Calculated properties

CrMoO$_3$ (#161) was studied in r2SCAN+U, where its density equals 6.00 g/cm³ and its energy above competing phases equals 34 meV/atom.

Within r²SCAN, Nb$_5$N$_6$ (#193) is found to have an energy of formation of -1.28 eV/atom.

Within HSE, PbTh$_2$O$_4$F$_2$ (#59) is found to have a calculated least direct gap of 5.00 eV.

Cs$_3$IrO$_5$ (#140) was studied in r²SCAN, where its largest atomic moment equals 0.92 μB.

SrTaSbO$_6$ (#149) was studied in r²SCAN, where its volume equals 14.5 Å³/atom.

Within r²SCAN, CoBeB (#189) is found to have a density of 5.81 g/cm³ and a states at Fermi level of 0.22 per eV per atom.

Mn$_9$Al (#26) was studied in r²SCAN, where its energy of formation equals -0.01 eV/atom.

Ca$_2$WPN$_5$ (#3) was studied in GGA-PBEsol, where its density equals 4.56 g/cm³.

FeN (#186) was studied in r²SCAN, where its largest atomic moment equals 3.23 μB, its magnetisation equals 0.00 T and its lead of parallel spins over the best other order equals -450 meV per magnetic atom.

Within r²SCAN, K$_2$CuPtO$_4$ (#65) is found to have a density of 6.08 g/cm³, an energy above competing phases of 23 meV/atom and a cohesive energy of 3.94 eV/atom.

Pd$_3$I$_2$O$_{12}$ (#5) was studied in r2SCAN+rVV10, where its volume equals 12.3 Å³/atom.

Within GGA-PBE, L12 Ni$_3$Ga is found to have a shear modulus of 78 GPa and a Young's modulus of 205 GPa.